First-principles data

| Compound | System | Functional | Remark | Shortest edge of the pseudocubic cell [Å] | Middle edge of the pseudocubic cell [Å] | Longest edge of the pseudocubic cell [Å] |
|---|---|---|---|---|---|---|
| aluminum and tantalum co-doped ZrO2, antipolar orthorhombic phase (Pbca), at 6.25% and 6.25% of cation sites, respectively | 0 GPa, Zr28Al2Ta2O64 quasirandom supercell, single configuration | r2SCAN+rVV10 | not checked against measurements | 4.995 | 5.058 | 5.226 |